crystal  space group  system  method  result
GaAl2  No. 139  -  DFT-PBE  DOS within ~0.2 eV of E_F 0.405 states/eV per atom
CuClBr  -  2D form, on the lattice of NiClBr  DFT-PBE  net magnetic moment μ 0.30 μB/atom